With r2SCAN+rVV10, we obtain for 2H-tantalum(IV) selenide (#194) an elongation ratio of the Wulff shape of 1 and a Wulff area ratio A_{hkl}/A_total for the dominant form of 70 %.